Relaxed structures from a DFT study of Si on Hf's site near the interface of HfO2 on Si(001)

They can include metastable forms and reference structures, such as a clean host or a free molecule. Learned potentials proposed many of the starting structures, and made any amorphous part.

A periodic cell (H4Hf38O90Si105, charge -2), relaxed in r2SCAN:
237
Lattice="10.8885 0 0 0 10.8885 0 -0.3885 -0.5417 31.6355" pbc="T T T"
O 1.11 4.1 0.246
O 1.275 9.357 0.178
Si 7.578 8.345 0.381
Si 0.108 10.491 0.435
Si 5.265 10.648 0.449
Si 2.33 3.03 0.52
Si 10.81 5.158 0.643
Si 7.409 3.171 0.719
Si 5.816 5.001 0.73
Si 2.327 8.217 0.71
Si 1.194 1.299 1.718
Si 9.268 9.46 1.687
Si 6.489 1.309 1.804
Si 9.26 4.007 1.941
Si 3.931 4.09 1.869
Si 6.686 6.778 1.948
Si 3.868 9.466 1.929
Si 1.089 6.713 1.963
Si 7.972 -0.031 3.102
Si 2.509 0 3.21
Si 5.177 2.643 3.245
Si 10.689 2.592 3.165
Si 10.586 8.13 3.195
Si 2.563 5.418 3.252
Si 8.039 5.452 3.33
Si 5.255 8.102 3.257
Si 1.178 3.997 4.538
Si 1.12 9.491 4.537
Si 6.646 9.503 4.542
Si 3.862 1.304 4.635
Si 9.327 1.276 4.553
Si 6.599 4.027 4.572
Si 3.887 6.765 4.635
Si 9.376 6.785 4.682
Si 5.277 -0.051 5.925
Si 10.673 -0.06 5.935
Si 7.989 2.66 5.91
Si 10.758 5.381 5.938
Si 2.505 8.137 5.924
Si 2.517 2.675 5.958
Si 5.253 5.386 5.955
Si 7.978 8.151 5.951
Si 1.159 1.3 7.294
Si 6.638 1.303 7.303
Si 3.9 4.024 7.326
Si 9.368 4.021 7.269
Si 1.206 6.743 7.324
Si 6.631 6.765 7.291
Si 3.907 9.471 7.276
Si 9.344 9.475 7.335
Si 2.557 -0.051 8.615
Si 10.711 2.672 8.643
Si 8.024 5.407 8.606
Si 5.26 8.105 8.636
Si 7.991 -0.049 8.68
Si 5.278 2.659 8.66
Si 2.567 5.393 8.691
Si 10.716 8.099 8.664
Si 3.901 1.285 10.012
Si 9.375 1.319 10.02
Si 1.191 4.011 10.035
Si 6.674 4.056 9.971
Si 3.955 6.744 10.041
Si 9.37 6.722 10.031
Si 1.226 9.47 9.991
Si 6.61 9.458 10.023
Si -0.114 -0.038 11.329
Si 8.034 2.722 11.332
Si 5.245 -0.065 11.376
Si 2.56 2.638 11.385
Si 5.33 5.367 11.369
Si 10.746 5.379 11.397
Si 2.591 8.12 11.351
Si 7.971 8.066 11.351
Si 6.612 1.391 12.623
Si 9.382 9.467 12.592
Si 3.976 3.978 12.713
Si 1.289 6.729 12.711
Si 1.223 1.28 12.793
Si 9.398 4.015 12.784
Si 6.656 6.701 12.794
Si 3.907 9.452 12.79
Si 8.035 0.031 13.803
Si -0.143 8.119 13.911
Si 5.297 2.634 14.114
Si 2.691 5.37 14.052
Si 5.264 8.062 14.126
Si 2.568 -0.073 14.194
Si -0.095 2.679 14.16
Si 8.038 5.342 14.167
Si 6.732 9.578 15.148
Si 9.299 1.265 15.335
Si 9.54 6.731 15.344
Si 1.138 9.378 15.432
Si 6.643 3.971 15.549
Si 1.362 4.055 15.483
Si 4.009 1.235 15.58
Si 3.965 6.676 15.597
Si 8.209 8.312 16.358
Si 2.029 7.566 16.624
Si 10.35 10.52 16.607
Si 0.383 5.829 16.657
Si 5.637 -0.049 16.775
Si 7.731 2.275 16.762
Si 2.954 2.925 16.851
Si 5.193 5.141 17.012
O 7.084 7.519 17.201
O 9.212 9.414 17.233
O 6.681 1.111 17.348
O 4.087 3.97 17.555
H 8.406 2.856 17.956
H 2.236 7.98 18.036
O 5.165 9.856 18.049
O 10.647 0.292 18.102
O -0.016 5.375 18.165
O 2.392 2.337 18.287
O 5.794 5.705 18.441
Hf 6.053 7.877 18.846
O 7.743 8.881 19.34
Hf 1.031 1.354 19.42
Hf 9.254 10.151 19.484
O 4.042 7.942 19.608
O 1.88 10.317 19.672
O 10.606 2.79 19.76
Hf 3.881 10.011 19.835
Hf 10.186 4.803 19.916
O 8.636 6.068 19.851
O 8.079 0.883 19.975
O 4.339 1.116 19.951
O 5.967 3.047 20.03
Hf 3.882 3.259 20.078
O 2.429 4.679 20.235
O 10.33 8.643 20.315
Hf 6.868 4.944 20.411
O 6.528 7.057 20.594
O 8.548 3.748 20.687
O 10.591 0.382 20.768
Hf 6.241 1.123 20.813
O 4.795 5.111 20.885
Hf 3.229 6.548 20.942
O 5.711 9.897 20.884
O 2.095 2.006 21.046
Hf 8.361 7.773 21.088
Hf 9.281 1.981 21.399
O 0.339 5.316 21.508
Hf 0.965 9.598 21.47
O 1.619 7.684 21.627
O 8.587 9.754 21.64
O 3.221 9.939 21.782
O 3.866 3.169 22.12
O 7.395 2.005 22.281
Hf 1.702 3.868 22.263
O 4.553 7.287 22.379
O -0.149 2.844 22.529
O 6.876 5.092 22.463
O 9.291 6.647 22.529
O 5.148 0.852 22.659
Hf 3.158 1.012 22.688
O 2.819 5.519 22.679
Hf 5.44 8.987 22.793
O 1.221 0.078 23.018
O 7.284 8.053 23.041
Hf 4.839 4.993 23.079
Hf 0.391 6.716 23.106
O 9.395 0.787 23.414
O -0.045 8.879 23.508
Hf 8.697 9.823 23.641
O 2.194 2.407 23.827
O 6.8 10.453 23.948
O 0.722 4.937 24.046
Hf 7.88 6.103 24.008
Hf 0.285 1.581 24.074
Hf 6.553 1.59 24.072
O 5.457 3.356 24.222
O 3.187 -0.32 24.466
O 5.837 6.048 24.577
O 1.968 7.4 24.582
O 4.981 8.714 24.8
O 9.983 6.662 24.905
O 3.447 4.902 25.012
Hf 1.445 9.531 25.07
O 8.469 4.461 25.243
Si 2.595 6.21 25.512
O 4.972 1.344 25.573
O 0.257 2.883 25.602
O 0.706 0.392 25.725
O 7.76 1.54 25.742
O 8.746 9.655 25.706
Hf 10.496 4.827 25.768
O 7.664 7.195 25.768
Hf 4.208 3.205 25.901
Hf 4.503 10.325 25.996
Hf 5.7 7.332 26.122
O 1.474 5.763 26.623
O 3.641 6.929 26.579
Hf 9.427 7.821 26.563
O 0.3 8.781 26.661
O 2.866 9.551 26.829
Hf 7.722 3.268 26.908
O 5.723 3.982 26.928
O 6.125 9.252 27.058
Hf 7.914 -0.183 27.328
O 2.657 2.781 27.259
Hf 0.411 1.808 27.351
O 9.704 3.373 27.384
O 9.901 6.021 27.531
O 9.753 0.531 27.824
O 4.417 0.327 28.021
O 7.083 1.649 28.098
O 6.092 6.724 28.088
O 8.889 8.93 28.216
Hf 2.437 6.775 28.364
O 1.365 0.278 28.552
O 7.744 4.332 28.706
Hf -0.158 9.773 28.724
O 3.711 5.282 28.75
Hf 3.006 9.985 28.857
O 0.594 3.021 28.987
Hf 10.156 4.655 29.01
Hf 5.799 4.84 28.952
Hf 2.594 3.577 29.127
O 4.12 8.27 29.134
O 1.49 8.526 29.059
O 1.243 5.402 29.241
Hf 6.178 8.437 29.238
O 6.87 10.345 29.238
O 4.799 2.963 29.255
Hf 5.612 1.142 29.355
O 7.424 7.377 30.461
O 10.176 10.298 30.546
O 4.32 -0.174 30.625
O 2.632 2.318 30.697
H 7.298 2.296 30.886
O 5.434 5.091 30.864
O 9.732 5.088 30.887
H 2.591 7.033 31.158
O 5.939 8.911 31.557

A periodic cell (H4Hf38O90Si105), relaxed in r2SCAN:
237
Lattice="10.8885 0 0 0 10.8885 0 -0.3885 -0.5417 31.6355" pbc="T T T"
O 1.157 4.107 0.25
O 1.296 9.323 0.175
Si 7.579 8.33 0.308
Si 0.13 10.459 0.396
Si 5.303 10.654 0.419
Si 2.393 3.054 0.499
Si 10.851 5.159 0.649
Si 7.42 3.149 0.705
Si 5.793 4.938 0.695
Si 2.365 8.196 0.689
Si 9.28 9.431 1.642
Si 1.225 1.29 1.656
Si 6.505 1.299 1.801
Si 9.279 3.991 1.906
Si 3.95 4.073 1.91
Si 6.673 6.756 1.861
Si 3.895 9.466 1.894
Si 1.124 6.711 1.963
Si 10.713 2.575 3.125
Si 7.986 10.829 3.074
Si 2.526 -0.005 3.171
Si 5.271 8.087 3.214
Si 10.595 8.123 3.171
Si 5.197 2.621 3.257
Si 2.572 5.41 3.264
Si 8.03 5.441 3.272
Si 9.337 1.266 4.51
Si 1.175 3.985 4.521
Si 1.129 9.492 4.5
Si 6.651 9.485 4.511
Si 3.861 1.287 4.618
Si 6.61 4.029 4.551
Si 3.901 6.771 4.612
Si 9.364 6.773 4.635
Si 5.28 -0.071 5.907
Si 10.681 -0.065 5.908
Si 2.515 2.669 5.944
Si 7.994 2.656 5.883
Si 5.26 5.383 5.94
Si 10.744 5.373 5.916
Si 2.504 8.142 5.902
Si 7.976 8.141 5.932
Si 1.151 1.301 7.276
Si 6.634 1.302 7.275
Si 3.894 4.027 7.306
Si 9.357 4.02 7.253
Si 1.194 6.747 7.295
Si 6.625 6.766 7.277
Si 3.898 9.472 7.261
Si 9.342 9.476 7.306
Si 2.543 -0.048 8.61
Si 5.274 2.661 8.65
Si 10.706 2.675 8.637
Si 8.008 5.401 8.603
Si 5.248 8.109 8.633
Si 7.985 -0.049 8.667
Si 2.553 5.397 8.678
Si 10.707 8.106 8.654
Si 3.883 1.297 9.999
Si 9.362 1.326 10.011
Si 1.176 4.02 10.026
Si 6.656 4.059 9.972
Si 9.351 6.73 10.014
Si 3.933 6.753 10.035
Si 1.211 9.478 9.985
Si 6.598 9.465 10.01
Si -0.128 -0.03 11.341
Si 8.023 2.732 11.342
Si 5.227 -0.059 11.371
Si 2.545 2.657 11.388
Si 5.307 5.377 11.379
Si 10.724 5.39 11.399
Si 2.563 8.129 11.366
Si 7.946 8.067 11.354
Si 6.587 1.405 12.615
Si 9.358 9.466 12.589
Si 3.934 4.014 12.727
Si 1.243 6.748 12.728
Si 1.201 1.307 12.795
Si 9.375 4.043 12.794
Si 6.632 6.709 12.808
Si 3.889 9.463 12.787
Si 7.993 0.026 13.802
Si 10.694 8.122 13.971
Si 5.284 2.678 14.122
Si 2.646 5.396 14.108
Si 5.228 8.065 14.145
Si 2.555 -0.05 14.191
Si -0.11 2.717 14.174
Si 8.016 5.36 14.212
Si 6.695 9.575 15.152
Si 9.251 1.306 15.288
Si 9.489 6.743 15.447
Si 1.134 9.399 15.431
Si 1.318 4.083 15.549
Si 3.985 1.285 15.555
Si 6.612 4.004 15.594
Si 3.932 6.705 15.647
Si 8.134 8.34 16.442
Si 10.346 10.598 16.549
Si 1.999 7.608 16.677
Si 5.576 -0.026 16.752
Si 7.705 2.283 16.782
Si 0.355 5.852 16.789
Si 2.943 2.94 16.887
Si 5.177 5.188 17.102
O 9.194 9.493 17.196
O 6.666 1.093 17.323
O 7.005 7.666 17.351
O 4.077 3.985 17.576
O 10.61 0.443 18.003
H 8.409 2.833 17.967
O 5.022 9.892 17.965
H 2.195 8.065 18.07
O 2.404 2.284 18.284
O 0.034 5.429 18.314
O 5.788 5.742 18.514
Hf 6.001 8.003 19.059
Hf 9.239 10.263 19.3
O 7.734 9.019 19.43
Hf 0.998 1.411 19.452
O 3.937 7.895 19.561
O 1.695 10.311 19.555
Hf 3.698 9.999 19.704
O 10.625 2.885 19.821
O 8.112 0.94 19.913
O 4.395 1.055 19.922
O 8.659 6.171 19.859
O 6.046 3.021 20.013
Hf 4.013 3.162 20.1
Hf 10.197 4.897 20.096
O 2.497 4.514 20.349
O 10.153 8.78 20.259
Hf 6.875 4.961 20.436
O 5.502 9.712 20.634
O 8.565 3.816 20.725
O 6.589 7.116 20.735
O 10.495 0.404 20.768
Hf 6.287 0.877 20.819
O 4.843 5.067 20.97
O 2.097 1.915 21.062
Hf 3.315 6.601 21.121
Hf 8.474 7.842 21.163
Hf 9.235 2.027 21.424
O 1.53 7.671 21.529
Hf 0.888 9.613 21.478
O 2.998 10.049 21.647
O 0.467 5.285 21.696
O 7.586 9.996 21.905
O 4.032 2.908 22.138
O 7.317 1.967 22.248
Hf 1.792 3.777 22.184
O 4.483 7.602 22.29
O 9.215 6.352 22.422
O 6.887 4.934 22.497
O -0.176 2.889 22.566
O 5.229 0.485 22.67
Hf 3.192 0.878 22.739
Hf 5.698 9.099 22.732
O 3.037 5.369 22.809
O 10.132 8.768 22.773
Hf 4.939 4.62 23.136
Hf 0.287 6.862 23.094
O 1.121 -0.118 23.201
O 7.431 7.98 23.203
O 9.302 0.803 23.376
O 2.107 2.327 23.7
Hf 8.621 9.825 23.677
Hf 7.856 6.036 23.985
Hf 6.696 1.516 24.133
Hf 0.253 1.557 24.072
O 1.438 8.052 24.242
O 5.572 3.151 24.386
O 1.161 5.337 24.411
O 6.68 10.391 24.434
O 5.77 5.917 24.51
O 3.305 -0.168 24.563
O 4.976 8.595 24.73
O 9.9 6.646 24.853
O 3.485 4.347 25.215
O 8.507 4.427 25.244
Hf 1.654 9.63 25.316
O 0.254 2.953 25.538
Si 2.435 5.537 25.489
O 8.848 9.661 25.69
O 0.672 0.467 25.792
O 5.26 1.276 25.794
O 7.975 1.575 25.757
Hf 10.457 4.86 25.828
O 7.583 7.109 25.8
Hf 4.767 10.244 25.925
Hf 5.578 7.186 26.007
O 3.361 6.732 26.186
Hf 4.415 2.988 26.356
Hf 9.353 7.836 26.544
O 1.454 5.398 26.814
O 0.307 8.735 26.771
O 3.06 9.421 26.835
Hf 7.827 3.287 26.914
O 5.963 4.164 26.872
O 6.17 9.153 27.068
Hf 7.988 -0.12 27.312
Hf 0.486 1.87 27.338
O 2.541 2.657 27.331
O 9.796 3.441 27.401
O 9.903 6.052 27.517
O 9.787 0.549 27.863
O 4.459 0.287 27.998
O 6.029 6.703 28.03
O 7.114 1.695 28.078
Hf 2.394 6.757 28.224
O 8.861 8.94 28.197
O 1.411 0.245 28.525
O 3.717 5.317 28.603
O 4.745 2.949 28.73
Hf -0.114 9.752 28.676
O 7.826 4.358 28.765
Hf 5.869 4.877 28.873
Hf 3.061 9.953 28.852
Hf 10.183 4.71 29.047
O 0.591 3.068 29.069
Hf 2.558 3.651 29.114
O 4.197 8.274 29.128
Hf 6.216 8.444 29.116
O 1.563 8.51 29.063
O 6.865 -0.488 29.186
Hf 5.621 1.144 29.293
O 1.261 5.497 29.32
O 7.375 7.308 30.402
O 10.19 10.249 30.52
O 4.345 -0.133 30.622
O 2.788 2.446 30.705
O 5.289 4.834 30.775
H 7.251 2.272 30.861
O 9.755 5.13 30.926
H 2.652 6.998 31.171
O 6 8.95 31.537

A periodic cell (H4Hf38O90Si105), relaxed in r2SCAN:
237
Lattice="10.8885 0 0 0 10.8885 0 -0.3885 -0.5417 31.6355" pbc="T T T"
O 1.283 9.354 0.178
O 1.111 4.092 0.255
Si 7.586 8.342 0.362
Si 0.113 10.485 0.415
Si 5.277 10.647 0.433
Si 2.332 3.022 0.505
Si 10.811 5.155 0.63
Si 7.422 3.171 0.694
Si 5.823 5 0.706
Si 2.338 8.211 0.685
Si 1.197 1.292 1.702
Si 9.275 9.457 1.671
Si 6.502 1.312 1.784
Si 3.938 4.087 1.848
Si 9.261 4.002 1.927
Si 1.098 6.711 1.941
Si 6.693 6.774 1.929
Si 3.877 9.462 1.907
Si 7.976 -0.034 3.086
Si 2.516 -0.007 3.191
Si 5.188 2.645 3.225
Si 10.696 2.589 3.15
Si 2.568 5.414 3.232
Si 5.263 8.101 3.239
Si 10.597 8.129 3.176
Si 8.042 5.447 3.315
Si 9.329 1.274 4.531
Si 1.183 3.996 4.517
Si 1.129 9.487 4.516
Si 6.652 9.5 4.522
Si 3.87 1.302 4.606
Si 6.604 4.027 4.555
Si 3.891 6.764 4.609
Si 9.382 6.782 4.655
Si 5.284 -0.055 5.91
Si 10.681 -0.066 5.916
Si 2.522 2.674 5.938
Si 7.988 2.661 5.896
Si 5.257 5.382 5.94
Si 10.762 5.378 5.924
Si 2.507 8.136 5.909
Si 7.983 8.148 5.935
Si 1.165 1.3 7.273
Si 6.641 1.302 7.289
Si 3.901 4.021 7.309
Si 9.368 4.021 7.252
Si 1.208 6.742 7.308
Si 6.634 6.763 7.271
Si 3.91 9.471 7.257
Si 9.35 9.472 7.315
Si 2.558 -0.051 8.608
Si 10.719 2.672 8.633
Si 8.021 5.401 8.601
Si 5.265 8.106 8.627
Si 7.995 -0.055 8.674
Si 5.281 2.659 8.657
Si 2.567 5.388 8.684
Si 10.719 8.1 8.66
Si 3.902 1.285 10.005
Si 9.381 1.317 10.007
Si 1.194 4.006 10.027
Si 6.676 4.051 9.968
Si 3.957 6.742 10.028
Si 9.367 6.721 10.018
Si 1.23 9.47 9.982
Si 6.614 9.454 10.014
Si -0.107 -0.038 11.336
Si 8.039 2.716 11.336
Si 5.25 -0.071 11.38
Si 2.561 2.638 11.391
Si 5.331 5.366 11.374
Si 10.741 5.373 11.397
Si 2.594 8.122 11.352
Si 7.969 8.063 11.358
Si 6.62 1.384 12.626
Si 9.384 9.467 12.592
Si 3.97 3.986 12.717
Si 1.275 6.737 12.701
Si 1.225 1.28 12.801
Si 9.395 4.01 12.787
Si 6.654 6.699 12.8
Si 3.91 9.449 12.79
Si 8.037 0.025 13.833
Si -0.144 8.122 13.943
Si 5.302 2.638 14.13
Si 2.677 5.377 14.069
Si 5.263 8.062 14.143
Si 2.575 -0.077 14.208
Si -0.097 2.676 14.175
Si 8.036 5.336 14.183
Si 6.738 9.562 15.168
Si 9.308 1.263 15.359
Si 9.535 6.719 15.367
Si 1.359 4.046 15.492
Si 1.152 9.377 15.457
Si 4.014 1.233 15.586
Si 6.648 3.972 15.57
Si 3.957 6.682 15.608
Si 8.203 8.294 16.399
Si 10.356 10.514 16.647
Si 0.384 5.815 16.691
Si 2.03 7.564 16.662
Si 5.637 -0.056 16.799
Si 7.738 2.275 16.798
Si 2.951 2.911 16.869
Si 5.186 5.145 17.034
O 7.054 7.514 17.209
O 9.22 9.397 17.23
O 6.684 1.107 17.35
O 4.081 3.966 17.532
H 8.41 2.852 17.991
O 5.16 9.851 18.05
O 10.638 0.287 18.126
H 2.232 7.971 18.074
O -0.003 5.362 18.187
O 2.38 2.315 18.28
O 5.775 5.708 18.454
Hf 6.051 7.874 18.892
O 7.758 8.863 19.339
Hf 1.04 1.346 19.456
Hf 9.256 10.143 19.527
O 4.042 7.933 19.61
O 1.873 10.3 19.667
O 10.605 2.777 19.766
O 8.641 6.048 19.846
Hf 3.87 10.007 19.85
O 4.352 1.105 19.936
Hf 10.193 4.785 19.95
O 8.086 0.881 19.979
O 5.983 3.035 20.038
Hf 3.9 3.248 20.127
O 2.449 4.665 20.24
O 10.334 8.624 20.335
Hf 6.884 4.924 20.445
O 6.544 7.042 20.616
O 8.563 3.741 20.725
O 10.6 0.37 20.794
Hf 6.246 1.101 20.819
O 4.811 5.094 20.906
O 5.712 9.869 20.874
Hf 3.239 6.534 20.959
O 2.11 1.99 21.067
Hf 8.386 7.753 21.101
Hf 9.285 1.966 21.428
O 0.361 5.299 21.522
Hf 0.974 9.582 21.494
O 1.631 7.671 21.636
O 8.58 9.746 21.64
O 3.206 9.939 21.782
O 3.878 3.152 22.149
O 7.393 1.988 22.286
Hf 1.714 3.854 22.296
O 4.566 7.28 22.383
O -0.137 2.831 22.542
O 6.889 5.073 22.481
O 9.304 6.613 22.527
O 5.155 0.82 22.658
Hf 3.165 0.988 22.726
O 2.832 5.509 22.691
Hf 5.472 8.969 22.8
O 1.225 0.059 23.046
O 7.311 8.041 23.05
Hf 4.851 4.983 23.099
Hf 0.403 6.704 23.116
O 9.398 0.779 23.417
O -0.046 8.863 23.502
Hf 8.706 9.811 23.651
O 2.199 2.394 23.851
Hf 7.898 6.086 24.02
O 6.81 10.437 23.957
Hf 0.286 1.568 24.092
Hf 6.558 1.574 24.08
O 0.74 4.925 24.058
O 5.47 3.343 24.232
O 3.193 -0.336 24.474
O 5.851 6.035 24.583
O 1.971 7.391 24.587
O 4.99 8.702 24.798
O 9.99 6.649 24.907
O 3.459 4.891 25.017
Hf 1.45 9.522 25.079
O 8.481 4.448 25.248
Si 2.602 6.199 25.513
O 4.974 1.328 25.567
O 0.263 2.873 25.613
O 0.712 0.38 25.739
O 7.768 1.528 25.745
O 8.761 9.647 25.708
Hf 10.507 4.816 25.775
O 7.671 7.186 25.771
Hf 4.21 3.19 25.902
Hf 4.513 10.31 25.998
Hf 5.705 7.319 26.119
O 1.482 5.752 26.627
O 3.648 6.921 26.578
Hf 9.429 7.808 26.568
O 0.305 8.77 26.674
O 2.871 9.536 26.83
Hf 7.73 3.259 26.905
O 5.725 3.965 26.933
O 6.133 9.238 27.061
Hf 7.925 -0.188 27.328
O 2.661 2.771 27.264
Hf 0.417 1.8 27.362
O 9.709 3.362 27.391
O 9.909 6.01 27.532
O 9.759 0.521 27.828
O 4.419 0.321 28.013
O 7.09 1.644 28.097
O 6.101 6.71 28.082
O 8.89 8.919 28.217
Hf 2.435 6.764 28.358
O 1.37 0.267 28.558
O 7.75 4.325 28.708
O 3.714 5.276 28.748
Hf -0.15 9.758 28.71
Hf 3.01 9.973 28.849
Hf 5.804 4.832 28.939
O 0.598 3.015 28.997
Hf 10.154 4.646 29.008
Hf 2.599 3.574 29.121
O 4.139 8.271 29.14
O 1.501 8.516 29.068
O 1.245 5.395 29.246
Hf 6.189 8.43 29.214
O 6.872 10.341 29.239
Hf 5.614 1.135 29.338
O 4.804 2.959 29.27
O 7.436 7.372 30.453
O 10.173 10.291 30.537
O 4.327 -0.168 30.628
O 2.635 2.304 30.693
H 7.332 2.294 30.874
O 5.434 5.106 30.856
O 9.724 5.088 30.888
H 2.607 7.024 31.143
O 5.954 8.911 31.568

A periodic cell (H4Hf38O90Si105, charge -1, net moment 1 μB), relaxed in r2SCAN:
237
Lattice="10.8885 0 0 0 10.8885 0 -0.3885 -0.5417 31.6355" pbc="T T T"
O 1.277 9.361 0.178
O 1.107 4.1 0.251
Si 7.579 8.348 0.37
Si 0.108 10.492 0.423
Si 5.269 10.652 0.44
Si 2.329 3.03 0.512
Si 10.807 5.16 0.635
Si 7.414 3.176 0.707
Si 5.817 5.006 0.716
Si 2.33 8.219 0.697
Si 1.192 1.3 1.71
Si 9.269 9.463 1.679
Si 6.493 1.316 1.794
Si 9.258 4.01 1.935
Si 3.932 4.094 1.858
Si 6.687 6.78 1.939
Si 3.87 9.469 1.918
Si 1.091 6.717 1.952
Si 7.971 -0.028 3.096
Si 2.51 0.001 3.202
Si 10.69 2.596 3.16
Si 5.181 2.65 3.237
Si 2.563 5.42 3.244
Si 10.589 8.134 3.188
Si 8.037 5.454 3.325
Si 5.257 8.107 3.25
Si 9.325 1.28 4.543
Si 1.178 4.002 4.53
Si 1.122 9.493 4.528
Si 6.646 9.506 4.535
Si 3.863 1.308 4.621
Si 6.599 4.032 4.566
Si 3.886 6.77 4.623
Si 9.376 6.789 4.67
Si 10.675 -0.059 5.927
Si 5.278 -0.049 5.92
Si 7.984 2.666 5.906
Si 10.757 5.384 5.934
Si 2.503 8.142 5.919
Si 7.978 8.155 5.946
Si 2.516 2.679 5.951
Si 5.252 5.388 5.95
Si 1.159 1.305 7.286
Si 6.636 1.307 7.299
Si 3.897 4.028 7.32
Si 9.365 4.026 7.263
Si 1.204 6.748 7.319
Si 6.63 6.769 7.284
Si 3.905 9.476 7.269
Si 9.344 9.479 7.328
Si 2.554 -0.047 8.613
Si 10.712 2.677 8.64
Si 8.02 5.409 8.605
Si 5.26 8.11 8.633
Si 7.99 -0.047 8.678
Si 5.277 2.664 8.66
Si 2.564 5.396 8.689
Si 10.715 8.105 8.664
Si 3.898 1.29 10.009
Si 9.375 1.323 10.015
Si 1.189 4.013 10.032
Si 6.672 4.059 9.97
Si 3.953 6.748 10.035
Si 9.365 6.726 10.025
Si 1.224 9.475 9.988
Si 6.609 9.461 10.02
Si -0.114 -0.033 11.331
Si 8.033 2.724 11.333
Si 5.244 -0.063 11.376
Si 2.557 2.643 11.386
Si 5.327 5.371 11.37
Si 10.74 5.38 11.396
Si 2.589 8.126 11.35
Si 7.967 8.069 11.353
Si 6.613 1.393 12.623
Si 9.38 9.471 12.59
Si 3.97 3.986 12.713
Si 1.28 6.737 12.705
Si 1.221 1.285 12.795
Si 9.393 4.017 12.783
Si 6.652 6.705 12.795
Si 3.905 9.455 12.788
Si 8.032 0.032 13.814
Si -0.146 8.125 13.922
Si 5.297 2.64 14.119
Si 2.681 5.377 14.057
Si 5.26 8.067 14.131
Si 2.568 -0.071 14.197
Si -0.099 2.682 14.164
Si 8.034 5.343 14.171
Si 6.732 9.575 15.154
Si 9.3 1.268 15.343
Si 9.535 6.73 15.352
Si 1.142 9.382 15.44
Si 1.357 4.054 15.485
Si 4.009 1.238 15.58
Si 6.642 3.976 15.556
Si 3.958 6.683 15.599
Si 8.203 8.307 16.376
Si 2.026 7.57 16.64
Si 10.349 10.522 16.623
Si 0.38 5.827 16.671
Si 5.634 -0.049 16.785
Si 7.731 2.28 16.777
Si 2.95 2.922 16.858
Si 5.187 5.147 17.021
O 7.068 7.521 17.204
O 9.213 9.411 17.23
O 6.679 1.113 17.347
O 4.082 3.972 17.543
H 8.404 2.858 17.971
O 5.161 9.857 18.048
O 10.64 0.293 18.111
H 2.23 7.981 18.052
O -0.011 5.373 18.173
O 2.386 2.33 18.284
O 5.783 5.71 18.446
Hf 6.05 7.879 18.866
O 7.748 8.875 19.339
Hf 1.033 1.353 19.434
Hf 9.253 10.15 19.503
O 4.04 7.94 19.607
O 1.874 10.311 19.666
O 10.603 2.787 19.761
O 8.637 6.062 19.846
Hf 3.873 10.012 19.839
O 4.343 1.113 19.942
Hf 10.188 4.797 19.93
O 8.081 0.885 19.975
O 5.972 3.044 20.032
Hf 3.888 3.256 20.099
O 2.436 4.674 20.237
O 10.33 8.637 20.323
Hf 6.874 4.937 20.425
O 6.534 7.053 20.603
O 8.553 3.748 20.703
O 10.593 0.379 20.779
Hf 6.241 1.115 20.814
O 4.8 5.106 20.893
Hf 3.232 6.544 20.949
O 5.709 9.886 20.878
O 2.099 2 21.055
Hf 8.372 7.766 21.092
Hf 9.281 1.977 21.411
O 0.347 5.31 21.513
Hf 0.968 9.594 21.479
O 1.622 7.681 21.63
O 8.582 9.753 21.638
O 3.21 9.943 21.779
O 3.87 3.163 22.131
O 7.392 1.999 22.281
Hf 1.706 3.864 22.276
O 4.557 7.286 22.379
O -0.145 2.841 22.534
O 6.88 5.085 22.47
O 9.295 6.633 22.527
O 5.15 0.839 22.657
Hf 3.159 1.003 22.704
O 2.823 5.516 22.683
Hf 5.456 8.98 22.794
O 1.221 0.07 23.031
O 7.295 8.049 23.044
Hf 4.843 4.99 23.087
Hf 0.395 6.713 23.109
O 9.395 0.786 23.414
O -0.049 8.873 23.504
Hf 8.7 9.82 23.644
O 2.195 2.403 23.837
O 0.729 4.933 24.05
Hf 7.887 6.097 24.012
O 6.803 10.447 23.95
Hf 0.284 1.578 24.081
Hf 6.554 1.584 24.074
O 5.461 3.351 24.225
O 3.188 -0.326 24.468
O 5.841 6.044 24.578
O 1.967 7.398 24.583
O 4.984 8.71 24.797
O 9.984 6.658 24.904
O 3.451 4.899 25.013
Hf 1.445 9.529 25.071
O 8.472 4.457 25.244
Si 2.596 6.207 25.51
O 4.971 1.338 25.568
O 0.258 2.881 25.605
O 0.707 0.389 25.731
O 7.761 1.537 25.742
O 8.75 9.653 25.705
Hf 10.5 4.824 25.769
O 7.665 7.192 25.768
Hf 4.206 3.199 25.898
Hf 4.505 10.319 25.994
Hf 5.7 7.327 26.118
O 1.476 5.76 26.623
O 3.642 6.927 26.577
Hf 9.425 7.817 26.563
O 0.3 8.779 26.666
O 2.866 9.546 26.827
Hf 7.723 3.266 26.904
O 5.721 3.975 26.929
O 6.126 9.247 27.058
Hf 7.917 -0.183 27.326
O 2.657 2.778 27.26
Hf 0.411 1.807 27.354
O 9.704 3.37 27.386
O 9.903 6.018 27.53
O 9.754 0.528 27.824
O 4.415 0.327 28.015
O 7.084 1.649 28.096
O 6.095 6.719 28.083
O 8.887 8.926 28.215
Hf 2.433 6.771 28.359
O 1.364 0.275 28.553
O 7.744 4.331 28.705
O 3.71 5.282 28.748
Hf -0.157 9.768 28.714
Hf 3.005 9.981 28.85
Hf 5.799 4.838 28.943
O 0.593 3.02 28.991
Hf 10.152 4.653 29.007
Hf 2.593 3.578 29.122
O 4.128 8.273 29.136
O 1.493 8.523 29.061
O 1.242 5.401 29.242
Hf 6.181 8.436 29.223
O 6.868 10.345 29.237
Hf 5.61 1.141 29.343
O 4.799 2.963 29.262
O 7.427 7.379 30.457
O 10.172 10.297 30.54
O 4.321 -0.166 30.626
O 2.63 2.315 30.695
H 7.317 2.3 30.881
O 5.433 5.102 30.858
O 9.725 5.091 30.886
H 2.596 7.032 31.15
O 5.945 8.916 31.563
